| compound | symmetry | case | theory | remark | dissolution energy of Bi with elemental bulk Bi and Ru as reference states [eV] |
|---|---|---|---|---|---|
| cubic RuAl (ruthenium aluminide) | Pm-3m | point defect Bi_Ru | r2SCAN | not checked against measurements; may not be converged with the cell's size | 2.66 |